DFT results

r2SCAN gives an O atom (bonded to 4 Zn; 3.49 Å from the defect) at an O vacancy (charge +2; the missing O was bonded to 2 In and 2 Zn; nearest metals Zn at 2.0 Å, Zn at 2.4 Å, In at 2.4 Å, In at 2.7 Å and Zn at 3.0 Å) in amorphous In-Ga-Zn-O (In:Ga:Zn = 5:1:6) (remark: not checked against measurements; a learned potential made the glass; without the cell's charged background, about 0.2 eV higher per unit of positive charge; with the core hole its sign may differ) an initial-state O 1s binding-energy shift (relative to its element's mean in the defect-free film) of 0.15 eV and an initial-state O 1s binding-energy shift (relative to the same atom without the defect) of 0.25 eV. PBEsol predicts that substitutional S on Si sites at the (113) twin boundary of C54-TiSi2 (one solute atom per 0.72 nm², with a the shortest axis and c the longest) (remark: not checked against measurements; the fracture surfaces are metastable) has a Rice-Wang change in the work of separation per solute atom (negative if embrittling) (solute left where the cleavage finds it) of -1.11 eV.